DFT results

[ωB97X-D3(BJ)] intermediate in the gas-phase ligand-exchange reaction NbBr5 + AlH3 → NbHBr4 + AlH2Br, singlet state, old and new bonds both present: distance between the Al and Br atoms that become bonded in the reaction = 2.38 Å, aluminum-bromine bond order from Mayer analysis for the bond that the reaction forms = 0.69
[ωB97X-D3(BJ)] the reactant complex of the gas-phase ligand exchange SiBr4 + AlCl3 → SiBr3Cl + AlBrCl2, singlet: distance between the Al and Br atoms that become bonded in the reaction = 2.61 Å, aluminum-bromine bond order from Mayer analysis for the bond that the reaction forms = 0.42
[PBE0-D3(BJ)] gaseous AlBr3(NHMe2): Al-Br bond distance, center to ligand = 2.277 Å, Al-N bond distance, center to ligand = 1.998 Å, intrinsic atomic orbital charge on the central Al = 0.79 e, q(Al) of the central atom from Bader analysis = 2.37 e
[ωB97X-D3(BJ)] gaseous AlBr3(CO), name: tribromo(carbonyl)aluminium: r(Al-Br) (center to ligand) = 2.244 Å, Al–C interatomic distance = 2.194 Å, θ_Br-Al-Br = 118 degrees, minimum bond angle θ(Br–Al–C) = 97 degrees, widest Br–Al–C angle = 98 degrees